First-principles data

When Ti2Fe4AlGa (Pmma) (2 + 2 superlattice) is calculated with GGA-PBEsol, the average bond length from Ga to its 8 closest atoms is 2.483 Å.